First-principles data

1. rhombohedral InCdSbSe(11-20) surface (R3m, rhombohedral), 13.4-Å-thick slab: HSE average nearest-neighbour interatomic distance 2.684 angstrom, geometric slab thickness excluding atomic radii 12.24 angstrom, smallest interatomic separation 2.594 angstrom
2. Pb6Se5Te (C2/m), (010) surface, 13.1 Å film: r²SCAN average nearest-neighbour interatomic distance 2.897 angstrom, geometric slab thickness excluding atomic radii 11.07 angstrom, smallest interatomic separation 2.854 angstrom
3. AuCu3In (Imma), (100) surface, 8.2 Å film: r²SCAN average nearest-neighbour interatomic distance 2.576 angstrom, geometric slab thickness excluding atomic radii 6.600 angstrom, smallest interatomic separation 2.472 angstrom
4. monoclinic BiFeSc₄(001) surface (C2/c, monoclinic), 5.2-Å-thick slab: r²SCAN average nearest-neighbour interatomic distance 2.506 angstrom, geometric slab thickness excluding atomic radii 4.192 angstrom, smallest interatomic separation 2.229 angstrom
5. InNbO4 (C2/m), (001) surface, 13.3 Å film: HSE average nearest-neighbour interatomic distance 1.919 angstrom, geometric slab thickness excluding atomic radii 13.40 angstrom, smallest interatomic separation 1.682 angstrom
6. trigonal CdScCsBr₆(11-20) surface (P312, trigonal), 14.0-Å-thick slab: GGA-PBEsol average nearest-neighbour interatomic distance 2.703 angstrom, geometric slab thickness excluding atomic radii 13.77 angstrom, smallest interatomic separation 2.451 angstrom
7. orthorhombic Ga₆Mg₂Ba(100) surface (Immm, orthorhombic), 6.5-Å-thick slab: r²SCAN average nearest-neighbour interatomic distance 2.643 angstrom, geometric slab thickness excluding atomic radii 4.683 angstrom, smallest interatomic separation 2.417 angstrom
8. InTiF5 (Imm2), (010) surface, 13.4 Å film: GGA-PBEsol average nearest-neighbour interatomic distance 1.945 angstrom, geometric slab thickness excluding atomic radii 12.30 angstrom, smallest interatomic separation 1.775 angstrom
9. MgF2 (Pbcn), (010) surface, 11.1 Å film: HSE average nearest-neighbour interatomic distance 1.934 angstrom, geometric slab thickness excluding atomic radii 9.871 angstrom, smallest interatomic separation 1.889 angstrom
10. Te (P212121), (010) surface, 4.2 Å film: GGA-PBEsol average nearest-neighbour interatomic distance 2.743 angstrom, geometric slab thickness excluding atomic radii 2.446 angstrom, smallest interatomic separation 2.742 angstrom
11. tetragonal Sn₄PSe₃(100) surface (I4/mmm, tetragonal), 14.5-Å-thick slab: r²SCAN average nearest-neighbour interatomic distance 2.779 angstrom, geometric slab thickness excluding atomic radii 11.71 angstrom, smallest interatomic separation 2.550 angstrom
12. 3R-indium monoselenide, sheet, 2-layer slab: r2SCAN+D3(BJ) average nearest-neighbour interatomic distance 2.645 angstrom, thickness between the outermost atoms 13.79 angstrom, mean layer spacing 8.465 angstrom
13. Ca2HfO4 (Pbam), (100) surface, 14.2 Å film: HSE average nearest-neighbour interatomic distance 2.133 angstrom, geometric slab thickness excluding atomic radii 13.65 angstrom, smallest interatomic separation 1.954 angstrom
14. orthorhombic Al₃Ag(100) surface (Pmmn, orthorhombic), 4.4-Å-thick slab: r²SCAN average nearest-neighbour interatomic distance 2.742 angstrom, geometric slab thickness excluding atomic radii 2.886 angstrom, smallest interatomic separation 2.710 angstrom
15. tetragonal ZnCoIr₂(100) surface (I-4m2, tetragonal), 7.4-Å-thick slab: r²SCAN average nearest-neighbour interatomic distance 2.535 angstrom, geometric slab thickness excluding atomic radii 5.908 angstrom, smallest interatomic separation 2.478 angstrom
16. hexagonal RuTa₂N₃(10-10) surface (P-62m, hexagonal), 17.7-Å-thick slab: r²SCAN average nearest-neighbour interatomic distance 2.037 angstrom, geometric slab thickness excluding atomic radii 16.98 angstrom, smallest interatomic separation 1.943 angstrom
17. hexagonal Sn₃Pt₂RhLa₃(10-10) surface (P-62m, hexagonal), 6.6-Å-thick slab: r²SCAN average nearest-neighbour interatomic distance 2.876 angstrom, geometric slab thickness excluding atomic radii 5.173 angstrom, smallest interatomic separation 2.689 angstrom
18. rhombohedral W₅Ta₂(0001) surface (R-3m, rhombohedral), 6.4-Å-thick slab: r²SCAN average nearest-neighbour interatomic distance 2.651 angstrom, geometric slab thickness excluding atomic radii 5.102 angstrom, smallest interatomic separation 2.551 angstrom
19. orthorhombic Pd₂ZrSi₂(010) surface (Cmc2₁, orthorhombic), 5.6-Å-thick slab: r²SCAN average nearest-neighbour interatomic distance 2.440 angstrom, geometric slab thickness excluding atomic radii 4.392 angstrom, smallest interatomic separation 2.353 angstrom
20. monoclinic Cu₄Pt₂La₃(110) surface (C2/m, monoclinic), 7.9-Å-thick slab: r²SCAN average nearest-neighbour interatomic distance 2.599 angstrom, geometric slab thickness excluding atomic radii 6.262 angstrom, smallest interatomic separation 2.412 angstrom
21. hexagonal InPdBa(10-10) surface (P-62m, hexagonal), 13.4-Å-thick slab: r²SCAN average nearest-neighbour interatomic distance 2.943 angstrom, geometric slab thickness excluding atomic radii 12.79 angstrom, smallest interatomic separation 2.769 angstrom
22. hexagonal Zn₃Ir₂Ti₃(10-10) surface (P-62m, hexagonal), 6.0-Å-thick slab: r²SCAN average nearest-neighbour interatomic distance 2.527 angstrom, geometric slab thickness excluding atomic radii 4.330 angstrom, smallest interatomic separation 2.462 angstrom
23. tetragonal B₂NP(100) surface (P-4m2, tetragonal), 13.0-Å-thick slab: r²SCAN average nearest-neighbour interatomic distance 1.697 angstrom, geometric slab thickness excluding atomic radii 12.24 angstrom, smallest interatomic separation 1.501 angstrom
24. Cu₈Au₂Ge, (100) film, ~13 Å thick, indexed on the ordered crystal's axes, outermost Au replaced by Pt: GGA-PBEsol average nearest-neighbour interatomic distance 2.515 angstrom, thickness between the outermost atoms 10.38 angstrom, separation between a replacement atom and the closest atom in the rest of the thin film 2.509 angstrom